r2SCAN meta-GGA gives Sc4IrCu3 in P4/mmm an Ir quadrupolar coupling constant C_Q (absolute value) of 20.0 MHz and a highest Ir NQR frequency of 10.0 MHz. r2SCAN meta-GGA predicts that VCoSi in Pnma, no. 62 has a Co quadrupolar coupling constant C_Q (absolute value) of 16.3 MHz, a highest Co NQR frequency of 3.22 MHz, an electric field gradient (EFG) V_zz at silicon nuclei of 1.15 ×10²¹ V/m² and an EFG asymmetry (Si) of 0.63. r2SCAN meta-GGA predicts that Li₃MgHg₂ in P-3m1, no. 164 has a Hg quadrupolar coupling constant C_Q (absolute value) of 70.1 MHz and a highest Hg NQR frequency of 35.1 MHz. r2SCAN meta-GGA predicts that Y₂ScZn in P4mm, no. 99 has a Zn quadrupolar coupling constant C_Q (absolute value) of 2.25 MHz and a highest Zn NQR frequency of 0.661 MHz. r2SCAN meta-GGA predicts that Y₂NiAu in Amm2, no. 38 has an Au quadrupolar coupling constant C_Q (absolute value) of 313 MHz and a highest Au NQR frequency of 166 MHz. r2SCAN meta-GGA gives ScMg₂Au in P4mm, no. 99 an Au quadrupolar coupling constant C_Q (absolute value) of 123 MHz and a highest Au NQR frequency of 61.4 MHz. r2SCAN meta-GGA predicts that MgAu₂Zn₂ in I4/mmm, no. 139 has an Au quadrupolar coupling constant C_Q (absolute value) of 461 MHz and a highest Au NQR frequency of 230 MHz. r2SCAN meta-GGA gives Ca₂CoAuN in P4/mmm, no. 123 a Co quadrupolar coupling constant C_Q (absolute value) of 12.6 MHz, a highest Co NQR frequency of 2.69 MHz, an electric field gradient (EFG) V_zz at gold nuclei of -6.82 ×10²¹ V/m², an EFG asymmetry (Au) of 0.00, an Au quadrupolar coupling constant C_Q (absolute value) of 90.2 MHz and a highest Au NQR frequency of 45.1 MHz. r2SCAN meta-GGA predicts that Sr6ZnIr2O12 in C2/m has an Ir quadrupolar coupling constant C_Q (absolute value) of 385 MHz and a highest Ir NQR frequency of 198 MHz. r2SCAN+rVV10 gives Cs2CeAu2Se4 in C2/m an Au quadrupolar coupling constant C_Q (absolute value) of 309 MHz and a highest Au NQR frequency of 155 MHz. r2SCAN meta-GGA predicts that BaIrAgIn2 in P4/mmm has an Ir quadrupolar coupling constant C_Q (absolute value) of 61.2 MHz and a highest Ir NQR frequency of 30.6 MHz. r2SCAN meta-GGA gives VCoPt2 in P4/mmm a Co quadrupolar coupling constant C_Q (absolute value) of 0.614 MHz, a highest Co NQR frequency of 0.132 MHz, an electric field gradient (EFG) V_zz at platinum nuclei of 8.04 ×10²¹ V/m² and an EFG asymmetry (Pt) of 0.28. r2SCAN meta-GGA predicts that Ca₂IrGa₆ in C2/m, no. 12 has an Ir quadrupolar coupling constant C_Q (absolute value) of 60.0 MHz and a highest Ir NQR frequency of 34.3 MHz. r2SCAN meta-GGA predicts that Bi6AuO12 in R-3 has an Au quadrupolar coupling constant C_Q (absolute value) of 27.9 MHz and a highest Au NQR frequency of 14.0 MHz. r2SCAN meta-GGA gives BaAu6Zn12 in R-3m an Au quadrupolar coupling constant C_Q (absolute value) of 109 MHz and a highest Au NQR frequency of 60.5 MHz. r2SCAN meta-GGA predicts that HfZr₂RhAu₂Al₃ in Amm2, no. 38 has an Au quadrupolar coupling constant C_Q (absolute value) of 157 MHz and a highest Au NQR frequency of 79.2 MHz. r2SCAN meta-GGA predicts that Ba2AuIn4Ge3 in P-4m2 has an Au quadrupolar coupling constant C_Q (absolute value) of 210 MHz and a highest Au NQR frequency of 105 MHz. r2SCAN meta-GGA gives SrHgCd in P-6m2, no. 187 a Hg quadrupolar coupling constant C_Q (absolute value) of 369 MHz and a highest Hg NQR frequency of 184 MHz. r2SCAN meta-GGA gives Y₂Rh₂Au in P4/mbm, no. 127 an Au quadrupolar coupling constant C_Q (absolute value) of 466 MHz and a highest Au NQR frequency of 233 MHz. r2SCAN+rVV10 gives La2Ir2Te in P63/mmc an Ir quadrupolar coupling constant C_Q (absolute value) of 303 MHz and a highest Ir NQR frequency of 151 MHz. r2SCAN meta-GGA gives BaPtAuAs₂ in P4/nmm, no. 129 an Au quadrupolar coupling constant C_Q (absolute value) of 29.9 MHz and a highest Au NQR frequency of 14.9 MHz. r2SCAN meta-GGA predicts that NiIr₂ in Cmcm, no. 63 has an Ir quadrupolar coupling constant C_Q (absolute value) of 86.6 MHz and a highest Ir NQR frequency of 47.4 MHz. r2SCAN meta-GGA gives Ba4Ir6O19 in I23 an Ir quadrupolar coupling constant C_Q (absolute value) of 424 MHz and a highest Ir NQR frequency of 218 MHz. r2SCAN meta-GGA gives NbPd₉Au₂ in P4/mmm, no. 123 an Au quadrupolar coupling constant C_Q (absolute value) of 33.6 MHz and a highest Au NQR frequency of 16.8 MHz.